r2SCAN on rescaled PBEsol geometries run on Co (P63/mmc), cleavage through a sheet of Ni on Co sites in the (0001) plane, 4.78 Ni per nm² or 1 per 4 primitive cells of the plane, neutral cell, cut between atomic planes 1.98 Å apart (remark: the same calculation in PBEsol missed its lab check) finished: change in relaxed work of separation per Ni atom (bulk-to-surface segregation energy, negative if embrittling) = 0.01 eV, relative change in relaxed cleavage energy compared with the pristine crystal = 0.2 %